Calculated properties

## clean m-ZrO₂(1̄11), surface Zr atom (bonded to 6 O, and to Cl of the adsorbate; 1.4 Å below the adsorbate-free surface's top heavy atom; one of 4 alike) beside intact adsorbed HfCl4, surface coverage 0.75 nm⁻²
r2SCAN+rVV10 results
remark: partly dissociated, with a bond stretched by over 18%
distance from Zr to its nearest bonded O neighbour: 2.10 Å
distance from Zr to its farthest bonded O neighbor: 2.20 Å
Zr(surface)-Cl(adsorbate) bond distance: 2.75 Å

## the gas-phase dissociative electron attachment e⁻ + LaCl3(AsH3) → LaCl2(AsH3)⁻ + Cl
PBE0-D3(BJ)//ωB97X-D3(BJ) results
remark: not checked against measurements; a ground state's spin is unsure
thermodynamic energy threshold E_thr at 0 K: 4.27 eV

## InGaZnO4 (P2/m), Ag on Ga's site, Ga and Zn ordered in rows, charge +1, spin 1/2, about Cs symmetry, nucleus: O with 2 Zn at 1.99 to 2.00 Å, 1 Ga at 2.14 Å and 1 Ag at 2.25 Å, with the most spin
r2SCAN on HSE06 geometries results
remark: in a test radical the isotropic part was over 25% off the all-electron value
a_iso(¹⁷O): -69.4 MHz
uniaxial hyperfine constant b of the oxygen-17 nucleus (A∥ = a + 2b): -76.5 MHz

## SnF₄ surface with (001) orientation, reaction Sn* + 4 F* + 3 Sn(acac)2(g) → Sn vacancy + SnF(acac)3(g) + 3 SnF(acac)(g) at a top Sn atom (originally bonded to 6 F), cell area 1.65 nm²
r2SCAN+rVV10 results
remark: this method missed its lab check on which materials etch
overall reaction energy per removed atom: 3.52 eV

## gas-phase dissociative ionization e⁻ + CH2tBu → CH3C(CH)(CH3)2⁺ (rearranged) + H + 2 e⁻, parent molecule: neopentyl radical
r2SCAN-D4//ωB97X-D3(BJ) results
remark: not checked against measurements
thermodynamic energy threshold E_thr at 0 K: 9.60 eV

## a Si dangling bond (backed by three Si) with added F near the interface of Si2N2O on Si(001), 1.0 Å into the Si from interface 2
HSE06 hybrid DFT results
remark: one site in one model; shallow levels aren't counted; a lower structure may be missing
thermodynamically stable charge state across the entire band gap of Si: 0.00 e

## β-Si₃N₄(0001) with NH₂ and NH coverages of 6.0 and 6.0 nm⁻², etch step (*N)2(*NH)SiH + HF(g) → (*N)2SiHF···*NH2 (HF adding across the Si-N back bond (to *NH)), in-plane cell area of 1.50 nm²
transition-state theory on HSE06-D3(BJ)//r2SCAN+rVV10 with a ωB97M-V cluster correction results
remark: r2SCAN+rVV10 missed its lab check on barriers; a higher saddle may lie on the way
log10 of the elementary-step rate per free surface site in s⁻¹ from the gas at p = 1 Torr and T = 250 °C: -3.0
log10 of the elementary-step rate per free surface site in s⁻¹ from the gas at p = 1 Torr and T = 600 °C: -0.8
log10 of the rate constant in s⁻¹ for reaction from the adsorbed state at 25 °C: -8.9
log10 of the rate constant in s⁻¹ for reaction from the adsorbed state at 250 °C: 0.3
log10 of the rate constant in s⁻¹ for reaction from the adsorbed state at 600 °C: 5.1

## gallium antimonide (GaSb) (F4̄3m), perfect 0° (screw) dislocation, Burgers vector 1/2⟨110⟩, line along ⟨110⟩, core structure: glide set, reconstructed with a double period, dipole array with cores 21 Å apart
r2SCAN meta-GGA results
remark: not checked against measurements
core energy for a core radius of one Burgers vector: 0.309 eV/Å
E/L (core + elastic): 0.640 eV/Å
prelogarithmic energy factor: 0.307 eV/Å
volume change per unit length of dislocation: 3.2 Å³/Å